Computed values

## A15 V3Au in Pm-3n, Na substituting for Au, 1 in 8
GGA-PBEsol results
density of states within about 0.4 eV of the Fermi level: 1.381 states/eV per atom